First-principles data

[RPBE on rescaled rev-vdW-DF2 geometries] one chlorine atom incorporated on the silicon sublattice of Ti₅Si₃ at 5.1 Å below the Si/Ti-terminated (0001) face (remark: the same calculation in rev-vdW-DF2 missed its lab check on pure metals): substitutional formation energy E_f (μ_Cl from gaseous HCl minus 1/2 H₂, μ_Si from bulk solid Si) = 2.86 eV
[scalar-relativistic LDA] pair of neutral Rb and Y atoms in vacuum, for the lowest-energy unrestricted determinant found (remark: unlike r2SCAN's): excess of α over β electrons at an interatomic distance of 0.3 Å = 2, excess of α over β electrons at an interatomic distance of 0.9 Å = 0.00, excess of α over β electrons at an interatomic distance of 1.2 Å = 2, excess of α over β electrons at an interatomic distance of 1.3 Å = 2, excess of α over β electrons at an interatomic distance of 1.4 Å = 2, excess of α over β electrons at an interatomic distance of 1.5 Å = 2
[r²SCAN+rVV10] Pt_2/ZnO(101̄0) (wurtzite, bare surface), most stable 3D or vertical isomer: r_min(Pt-Pt) within the cluster = 2.31 angstrom, distance to the nearest surface O atom = 2.01 angstrom, net Bader charge of the cluster = -0.07 e, Hirshfeld-partitioned net spin moment on the supported cluster = 1.9 Bohr magnetons, cluster–support adhesion energy, E_adh (gas-phase cluster fixed in the adsorbed geometry as reference, positive for binding) = 2.66 eV
[r²SCAN] Cl segregated at the Σ5 (210)[001] symmetric tilt grain boundary in fcc Ir, 1 solute atom per 0.83 nm² (remark: not checked against measurements; the fracture surfaces are metastable): FS segregation energy with the solute in its most stable site on either fracture surface, substitutional site in bulk Ir as zero (negative = bound) = -7.25 eV
[r²SCAN] SrAg₂Ge₂ (strontium silver germanide) (I4/mmm, no. 139) (remark: not checked against measurements): product of bulk resistivity and electron mean free path for current along a, with constant mean free path = 18.8 ×10⁻¹⁶ Ω m², ρ₀λ product along c (constant mean free path approximation) = 12.2 ×10⁻¹⁶ Ω m², direction-averaged ρ₀λ product (constant mean free path approximation) = 15.9 ×10⁻¹⁶ Ω m²
[transition-state theory on r²SCAN+rVV10] clean Co(0001) surface, butanal adsorbed, A = 0.84 nm² per cell: Arrhenius E_des for intact molecular desorption at 250 °C = 1.26 eV, log10(ν_des / s⁻¹) for desorption of the intact molecule at 250 °C = 18.0, log10 of the rate coefficient for molecular desorption in s⁻¹ at 150 °C = 3.0, log10 of the rate coefficient for molecular desorption in s⁻¹ at 250 °C = 5.9, log10 of the rate coefficient for molecular desorption in s⁻¹ at 350 °C = 7.8, log10 of the rate coefficient for molecular desorption in s⁻¹ at 450 °C = 9.2
[LDA] oxygen-deficient B-doped rutile TiO₂ (2 Ti-site B and 1 O vacancy in 8 f.u.), most stable configuration found, fully relaxed cell, P1 symmetry, parent rutile axes a ≤ b, monodomain response at 0 K and fixed strain (remark: the same calculation in r2SCAN+rVV10 missed its lab check; the rutile cell is probably only metastable; the cell is polar, so this may be a frozen ferroelectric's response; undoped rutile TiO2 comes out much too soft): average static dielectric constant = 33.1, total (electronic + ionic) dielectric constant along a = 30.1, total (electronic + ionic) dielectric constant along b = 29.8, static εr along c = 39.5
[LAK on r²SCAN geometries] amorphous In-Ga-Zn oxide (In:Ga:Zn = 2:1:1), O atom (bonded to 4 In; 3.88 Å from the defect) at an O vacancy (charge 0; the missing O was bonded to 3 In and 1 Zn; nearest metals Zn at 1.7 Å, In at 2.1 Å, In at 2.1 Å, In at 2.6 Å and In at 3.5 Å) (remark: such values missed their lab check; a learned potential made the glass): NQCC C_Q for ¹⁷O = 1.98 MHz